Simulation summary

According to r²SCAN+rVV10, the reaction Nb-O + NH3 → Nb-NH2 + H-O of one molecule with one Nb-O bond in Nb2O5 with an amorphous structure (in the product state for one representative 2.01 Å Nb–O bond, attacked Nb initially coordinated by 5 O, leaving O by 3 Nb at 105° and 124° to that bond) (remark: a learned potential made the glass; other bonds change too) has a leaving-group distance d(Nb–O_lg) at the attacked Nb of 4.07 angstrom, a Nb–N distance (attacked atom to the molecule's N) of 2.16 angstrom, a distance d(N–H) between the molecule's N and the H being transferred of 2.98 angstrom and a distance between the leaving-group oxygen and the transferring hydrogen of 0.97 angstrom.